Simulation summary

Formula & Space group & Case & Theory & Remark & Result \\
\hline
monoclinic HfO2 & P2_1/c & Sc–C defect pair (ScHf–CO), charge +1, spin 1, on the O site with 3 Hf at a mean 2.08 Å, about C1 symmetry, nucleus: O with 1 C at 1.32 Å, 1 Sc at 2.19 Å and 2 Hf at 2.32 to 2.76 Å, 1.32 Å from the atom with the most spin & hybrid DFT (HSE06) & the ground state is unsure & a_iso(¹⁷O) -14.1 MHz; uniaxial hyperfine constant b of the oxygen-17 nucleus (A∥ = a + 2b) 11.3 MHz; ¹⁷O NQCC -6.20 MHz; η 0.48; ∫(ρ↑ − ρ↓) dV over the atom's Voronoi cell 0.268 electrons; s contribution to the site's PAW-sphere spin magnetisation 0.004 electrons \\
corundum (Al2O3) & - & La–Ca defect pair (LaAl–CaAl), charge 0, spin 1/2, about C1 symmetry, nucleus: O with 4 Al at 1.85 to 1.99 Å, 2.58 Å from the atom with the most spin & DD-PBE0 on HSE06 geometries & - & a_iso(¹⁷O) -2.82 MHz; uniaxial hyperfine constant b of the oxygen-17 nucleus (A∥ = a + 2b) -3.44 MHz; ¹⁷O NQCC 2.47 MHz; ∫(ρ↑ − ρ↓) dV over the atom's Voronoi cell 0.017 electrons \\